First-principles data

Crystal & Symmetry & Case & Functional & Result \\
\hline
Al2CuNiPt2 & R3m & - & DFT-LDA & density of states within about 0.2 eV of the Fermi level 0.501 states/eV per atom \\
yttrium hypocarbide electride & - & +4.5% shear strain between [11-20] and [1-100] & r²SCAN+SOC & density of states within about 0.2 eV of the Fermi level 0.754 states/eV per atom; mean Fermi velocity 2.370 10⁵ m/s \\
Al4CuSi & R-3m & on the lattice of PtAl4Si & r²SCAN & density of states within about 0.2 eV of the Fermi level 0.289 states/eV per atom; Drude plasma energy (mean over directions) 6.312 eV; Drude plasma energy (in the basal plane) 6.924 eV; Drude plasma energy (along c) 4.861 eV; resistivity times mean free path, ρλ (mean over directions) 12.33 10⁻¹⁶ Ω m²; resistivity times mean free path, ρλ (in the basal plane) 10.51 10⁻¹⁶ Ω m² \\
φ-AgIn2 & I4/mcm & - & r²SCAN & density of states within about 0.2 eV of the Fermi level 0.380 states/eV per atom; Drude plasma energy (mean over directions) 8.160 eV; Drude plasma energy (in the basal plane) 8.354 eV; Drude plasma energy (along c) 7.757 eV; resistivity times mean free path, ρλ (mean over directions) 9.588 10⁻¹⁶ Ω m²; resistivity times mean free path, ρλ (in the basal plane) 9.193 10⁻¹⁶ Ω m² \\
Pb5Sn3 & R3m & - & optB88-vdW & density of states within about 0.2 eV of the Fermi level 0.232 states/eV per atom \\
Mo2IrNi & P4/mmm & - & rMS-RPBEl & density of states within about 0.2 eV of the Fermi level 0.686 states/eV per atom; mean Fermi velocity 4.161 10⁵ m/s \\
PSeYZr & R3m & - & rev-vdW-DF2 & density of states within about 0.2 eV of the Fermi level 0.307 states/eV per atom; mean Fermi velocity 3.265 10⁵ m/s \\
Au5Sn & R32 & +0.75% uniaxial strain along [0001] & GGA-PBEsol & density of states within about 0.2 eV of the Fermi level 0.267 states/eV per atom \\